Compound; System; Method; Remark; Core-level Al 2p3/2 binding energy (from the vacuum level of the adsorbate-free surface, calibrated to one measured line) [eV]
non-crystalline Al2O3 carrying 7.2 OH per nm² of surface; "surface Al atom (bonded to 5 O, and to N of the adsorbate; 1.8 Å below the adsorbate-free surface's top heavy atom) beside intact adsorbed SiH2(NMe2)2, coverage 0.90 per nm²"; r2SCAN ΔSCF on r2SCAN+rVV10 geometries; "its lab check passed, but had no case like this; one small patch, and a learned potential made the glass; the surface is metastable, as it has a lower form; its calibration, in a metal, may not carry over"; 79.78